{"formula": "PdAu5Cd", "sg": "Cm", "xc": "DFT-r2SCAN", "formation energy from the elements [eV atom⁻¹]": -0.15}
{"formula": "calcite-type InBO3", "xc": "r2SCAN+rVV10", "formation energy from the elements [eV atom⁻¹]": -2.34}
{"formula": "HfMo2Ga4", "sg": "I4/mmm, no. 139", "xc": "DFT-r2SCAN", "formation energy from the elements [eV atom⁻¹]": -0.27}
{"formula": "YZrTe", "sg": "P4/nmm", "xc": "DFT-PBE", "formation energy from the elements [eV atom⁻¹]": -0.84}
{"formula": "LaLuAg2", "sg": "Fm-3m", "xc": "DFT-r2SCAN", "formation energy from the elements [eV atom⁻¹]": -0.25}
{"formula": "CaAuAl2", "sg": "Cmcm", "xc": "DFT-r2SCAN", "formation energy from the elements [eV atom⁻¹]": -0.63}
{"formula": "Chevrel-phase YMo6S8", "xc": "DFT-r2SCAN", "formation energy from the elements [eV atom⁻¹]": -1.06}
{"formula": "ReIrSi3", "sg": "P-4c2, no. 116", "xc": "DFT-r2SCAN", "formation energy from the elements [eV atom⁻¹]": -0.45}
{"formula": "YO(NO3)", "sg": "Pcca, no. 54", "xc": "r2SCAN+rVV10", "formation energy from the elements [eV atom⁻¹]": -1.90}
{"formula": "CeNiSn", "sg": "Pnma, no. 62", "xc": "DFT-PBEsol", "formation energy from the elements [eV atom⁻¹]": -0.58}
{"formula": "Hf2CO2", "sg": "P-3m1, no. 164", "xc": "DFT-r2SCAN", "formation energy from the elements [eV atom⁻¹]": -2.55}
{"formula": "CsLiIr4Si3", "sg": "P4/mmm, no. 123", "xc": "DFT-PBE", "formation energy from the elements [eV atom⁻¹]": -0.49}